First-principles data

ZnSnN₂ (P6̄m2, no. 187), +2% [11̄00] uniaxial strain
functional: GGA-PBEsol
mean transverse strain: -0.713 %

WMo₃S₄Se₄ (P3m1, no. 156), -1.5% [112̄0] uniaxial strain
functional: PBE+D3(BJ)
mean transverse strain: 0.259 %

ordered Sn₀.₁₂₅Ge₀.₁₂₅Si₀.₇₅ (P4̄2m, no. 111), +0.75% [110] uniaxial strain
functional: GGA-PBE
mean transverse strain: -0.155 %

HfNbCrN3 (P3m1), +2% uniaxial strain along [0001]
functional: GGA-PBEsol
mean transverse strain: -0.543 %

ordered Sn₀.₂₅Si₀.₇₅ (P3m1, no. 156), +1.6% [112̄0] uniaxial strain
functional: LDA
mean transverse strain: -0.371 %

Hf₃Ge₂ (P4/mbm, no. 127), +3.6% [110] uniaxial strain
functional: r²SCAN
mean transverse strain: -0.987 %

GeSi₁₄C (P3m1, no. 156), +0.8% [112̄0] uniaxial strain
functional: GGA-PBEsol
mean transverse strain: -0.190 %

Na₂TaNbO₆ (R3̄, no. 148), -2% [0001] uniaxial strain
functional: GGA-PBE
mean transverse strain: 0.515 %

SiSn (P63mc), +2% uniaxial strain along [1-100]
functional: GGA-PBEsol
mean transverse strain: -0.433 %

Al2CoCu (P4/mmm), +0.8% uniaxial strain along [110]
functional: GGA-PBEsol
mean transverse strain: -0.263 %

Cd2ZnS2Se (P3m1), +3.6% uniaxial strain along [11-20]
functional: GGA-PBE
mean transverse strain: -1.193 %

ordered PbS₀.₂₅Se₀.₇₅ (I4/mmm, no. 139), +2.25% [001] uniaxial strain
functional: GGA-PBEsol
mean transverse strain: -0.196 %

ScInGaN₃ (P3m1, no. 156), +1.5% [11̄00] uniaxial strain
functional: GGA-PBE
mean transverse strain: -0.440 %

Zr₃Cu₄Ge₂ (P6̄2m, no. 189), +2% [11̄00] uniaxial strain
functional: GGA-PBEsol
mean transverse strain: -0.594 %

SrCaTi₂O₆ (I4̄2m, no. 121), -0.5% [110] uniaxial strain
functional: r²SCAN
mean transverse strain: 0.102 %

TlGaPAs (P3m1, no. 156), -1% [0001] uniaxial strain
functional: GGA-PBEsol
mean transverse strain: 0.237 %

TiGaAl (I4₁md, no. 109), +1% [001] uniaxial strain
functional: GGA-PBEsol
mean transverse strain: -0.210 %

ferroelectric LiTaO3 (R3c), +1.6% uniaxial strain along [0001]
functional: GGA-PBEsol
mean transverse strain: -0.458 %

Sr₂RuTaO₆ (P4/mmm, no. 123), +2.25% [110] uniaxial strain
functional: GGA-PBEsol
mean transverse strain: -0.695 %

Sr₂TiMnO₆ (P4/mmm, no. 123), +2.4% [110] uniaxial strain
functional: GGA-PBEsol
remark: not the ground state
mean transverse strain: -0.540 %

ordered Sc₀.₇₅Al₀.₂₅N (R3̄m, no. 166), -2.4% [0001] uniaxial strain
functional: GGA-PBEsol
mean transverse strain: 0.461 %

MgAg4Cd2Sn (R-3m), -1% uniaxial strain along [0001]
functional: GGA-PBE
mean transverse strain: 0.269 %

Sc₂BiAlO₆ (R3, no. 146), -1% [0001] uniaxial strain
functional: GGA-PBEsol
mean transverse strain: 0.267 %

Sr₂Hg₄CdIn (R3̄m, no. 166), +0.8% [11̄00] uniaxial strain
functional: GGA-PBEsol
mean transverse strain: -0.291 %

MoVS₄ (P6̄m2, no. 187), -2% [11̄00] uniaxial strain
functional: rev-vdW-DF2
mean transverse strain: 0.428 %

In₆Ga₂Se₅S₃ (P3m1, no. 156), +3% [11̄00] uniaxial strain
functional: PBE+D3(BJ)
mean transverse strain: -0.813 %

Co3Pt2Pd (P4/mmm), -1.6% uniaxial strain along [110]
functional: GGA-PBEsol
mean transverse strain: 0.619 %

kesterite Cu2ZnSnSe4 (I-4), -0.75% uniaxial strain along [001]
functional: GGA-PBE
mean transverse strain: 0.285 %

MgLaTl (P6̄2m, no. 189), +0.8% [112̄0] uniaxial strain
functional: GGA-PBEsol
mean transverse strain: -0.206 %

27R-SiC, -0.75% [11̄00] uniaxial strain
functional: GGA-PBE
mean transverse strain: 0.108 %

ordered W₀.₇₅Mo₀.₂₅B₂ (P3m1, no. 156), -1.6% [0001] uniaxial strain
functional: GGA-PBE
mean transverse strain: 0.380 %

ordered Hf₀.₇₅Zr₀.₂₅O₂ (P4̄2m, no. 111), -0.5% [001] uniaxial strain
functional: GGA-PBE
mean transverse strain: 0.048 %